First-principles data

Crystal	Symmetry	Method	Mean Bader charge (Pd) [e]	Mean Bader charge (As) [e]	Mean Bader charge (O) [e]
PdAsO$_{4}$	C2/c, monoclinic	DFT (r2SCAN)	1.31	2.79	-1.02